Computed values

Q: What does LAK on r2SCAN geometries give for a Zn atom (bonded to 4 O; 3.41 Å from the defect) at interstitial H (charge -1; as a hydroxyl; nearest metals Zn at 2.4 Å, Zn at 2.4 Å, Zn at 2.6 Å, Zn at 2.6 Å and Zn at 3.3 Å) in amorphous Ga-Zn oxide (Ga:Zn = 1:5) (remark: such values missed their lab check; a learned potential made the glass; it may ionize in a larger cell; metals trap two of the electrons, and in HSE06 such forms are almost never as stable as charge +1; includes a lasting rearrangement of the glass)?
A: The quadrupole coupling C_Q of ⁶⁷Zn is 30.3 MHz.

Task: estimate the LAK on r2SCAN geometries result for a Zn atom (neighbours O at 1.84, 1.86 and 1.87 Å; nearest metal Ga at 3.04 Å; 2.29 Å from the defect) at an O vacancy (charge +2; the missing O was bonded to 1 In and 3 Zn; nearest metals In at 2.2 Å, Zn at 2.3 Å, Zn at 2.4 Å, Zn at 2.5 Å and Ga at 3.6 Å) in reduced-density amorphous InGaZnO4 (ρ = 5.24 g cm⁻³) (remark: such values missed their lab check; a learned potential made the glass; includes a lasting rearrangement of the glass).
Answer: quadrupole coupling C_Q of ⁶⁷Zn 58.5 MHz and field-gradient asymmetry η 0.11

Q: What does LAK on r2SCAN geometries give for a Zn atom (bonded to 5 O; 2.64 Å from the defect) at interstitial H (charge +1; as a hydroxyl; nearest metals Zn at 2.4 Å, Zn at 2.6 Å, Zn at 2.9 Å, In at 2.9 Å and In at 3.4 Å) in amorphous oxide with a metal composition of In:Ga:Zn = 1:1:2 (remark: such values missed their lab check; a learned potential made the glass)?
A: The quadrupole coupling C_Q of ⁶⁷Zn is 21.6 MHz.

Task: estimate the LAK on r2SCAN geometries result for a Zn atom (bonded to 4 O; 3.92 Å from the defect) at an O vacancy holding one H (charge +1; as H on metal; the missing O was bonded to 3 In and 1 Zn; nearest metals In at 1.9 Å, In at 2.5 Å, Zn at 2.6 Å, In at 2.7 Å and In at 3.3 Å) in amorphous oxide with a metal composition of In:Ga:Zn = 2:1:1 (remark: such values missed their lab check; a learned potential made the glass; includes a lasting rearrangement of the glass).
Answer: quadrupole coupling C_Q of ⁶⁷Zn 25.3 MHz

Task: estimate the r2SCAN result for a Zn atom (bonded to 5 O; 3.29 Å from the defect) at an O vacancy holding one H (charge +1; as H on metal; the missing O was bonded to 2 In and 2 Zn; nearest metals In at 2.1 Å, Zn at 2.2 Å, Zn at 2.6 Å, In at 2.6 Å and Zn at 3.3 Å) in In-Zn-O in the amorphous phase (In:Zn at. ratio 2:1) (remark: such values missed their lab check; a learned potential made the glass).
Answer: quadrupole coupling C_Q of ⁶⁷Zn 18.5 MHz and field-gradient asymmetry η 0.57

Q: What does r2SCAN give for a Zn atom (bonded to 5 O; 3.05 Å from the defect) at interstitial H (charge +1; as a hydroxyl; nearest metals Zn at 2.2 Å, Zn at 2.3 Å, In at 2.7 Å, In at 2.8 Å and Zn at 2.9 Å) in In-Zn-O in the amorphous phase (In:Zn at. ratio 1:3) (remark: such values missed their lab check; a learned potential made the glass; the sign means little, as η is near 1)?
A: The quadrupole coupling C_Q of ⁶⁷Zn is 27.6 MHz and the field-gradient asymmetry η is 0.97.

Task: estimate the HSE06 on r2SCAN geometries result for a Zn atom (bonded to 4 O; 2.05 Å from the defect) at an O vacancy (charge +2; the missing O was bonded to 2 In, 1 Ga and 1 Zn; nearest metals Zn at 2.0 Å, Ga at 2.4 Å, In at 2.4 Å, In at 2.4 Å and Zn at 3.2 Å) in amorphous oxide with a metal composition of In:Ga:Zn = 2:1:2 (remark: such values missed their lab check; a learned potential made the glass; includes a lasting rearrangement of the glass).
Answer: quadrupole coupling C_Q of ⁶⁷Zn 31.0 MHz

Task: estimate the HSE06 on r2SCAN geometries result for a Zn atom (bonded to 4 O; 3.56 Å from the defect) at an O vacancy holding two H (charge 0; as two H on metals; the missing O was bonded to 4 Zn; nearest metals Zn at 1.9 Å, Zn at 2.0 Å, Zn at 2.1 Å, Zn at 2.1 Å and Zn at 3.7 Å) in amorphous In-Ga-Zn oxide (In:Ga:Zn = 1:1:4) (remark: such values missed their lab check; a learned potential made the glass; includes a lasting rearrangement of the glass).
Answer: quadrupole coupling C_Q of ⁶⁷Zn 28.6 MHz

Q: What does LAK on r2SCAN geometries give for a Zn atom (neighbours O at 1.97, 1.97, 1.99 and 2.02 Å; nearest metal Zn at 2.89 Å; 3.48 Å from the defect) at an O vacancy (charge +2; the missing O was bonded to 4 Zn; nearest metals Zn at 1.9 Å, Zn at 2.0 Å, Zn at 2.1 Å, Zn at 2.5 Å and Zn at 2.9 Å) in amorphous In-Zn oxide (In:Zn = 1:5) (remark: such values missed their lab check; a learned potential made the glass)?
A: The quadrupole coupling C_Q of ⁶⁷Zn is -13.5 MHz and the field-gradient asymmetry η is 0.79.

Q: What does HSE06 on r2SCAN geometries give for a Zn atom (bonded to 4 O at 1.91 to 2.08 Å) in amorphous oxide with a metal composition of In:Ga:Zn = 3:1:2 (pristine structure from quench run 6) (remark: such values missed their lab check; a learned potential made the glass)?
A: The quadrupole coupling C_Q of ⁶⁷Zn is -21.8 MHz.

Q: What does LAK on r2SCAN geometries give for a Zn atom (bonded to 4 O; 2.56 Å from the defect) at interstitial H (charge -1; as a hydroxyl; nearest metals Zn at 2.6 Å, Ga at 2.6 Å, Ga at 2.7 Å, In at 3.3 Å and In at 3.3 Å) in amorphous In-Ga-Zn oxide (In:Ga:Zn = 1:3:2) (remark: such values missed their lab check; a learned potential made the glass; metals trap two of the electrons, and in HSE06 such forms are almost never as stable as charge +1)?
A: The quadrupole coupling C_Q of ⁶⁷Zn is -21.4 MHz.

Q: What does HSE06 on r2SCAN geometries give for a Zn atom (bonded to 5 O; 2.84 Å from the defect) at interstitial H (charge +1; as a hydroxyl; nearest metals Zn at 2.2 Å, Zn at 2.4 Å, Zn at 2.4 Å, Ga at 2.6 Å and Zn at 2.8 Å) in amorphous oxide with a metal composition of In:Ga:Zn = 1:3:6 (remark: such values missed their lab check; a learned potential made the glass; includes a lasting rearrangement of the glass)?
A: The quadrupole coupling C_Q of ⁶⁷Zn is -22.4 MHz.